Calculated properties

With DFT-PBEsol, we obtain for Zn randomly substituted for Al in Al₃Sc (space group No. 221) (12.0 per 100 lattice sites, or 16% of the Al sites) a smallest nearest-neighbour separation between zinc atoms of 2.82 Å, a minimum interatomic distance r_min for Zn-Sc pairs of 2.85 Å, a minimum interatomic distance r_min for Zn-Al pairs of 2.79 Å, a smallest nearest-neighbour separation between scandium atoms of 4.01 Å, a minimum interatomic distance r_min for Sc-Al pairs of 2.83 Å and a smallest nearest-neighbour separation between aluminum atoms of 2.82 Å.